Calculated properties

| Crystal | Functional | Remark | DH_298 (bond dissociation enthalpy) [kJ/mol] |
|---|---|---|---|
| gas-phase reaction Ti(SiH3)Cl3 → TiCl3 + SiH3 | ωB97M(2)//PBE0-D3(BJ) | not checked against measurements | 171.8 |
| gas-phase reaction SiMe3(OCH2CF3) → SiMe3 + OCH2CF3 | CCSD(T)//PBE0-D3(BJ) | not checked against measurements | 506.3 |
| gas-phase reaction InCl(OH)2 → InCl(OH) + OH | r²SCAN-D4//PBE0-D3(BJ) | not checked against measurements | 328.4 |
| gas-phase reaction InH2(OiPr) → InH(OiPr) + H | ωB97M(2)//PBE0-D3(BJ) | not checked against measurements | 291.5 |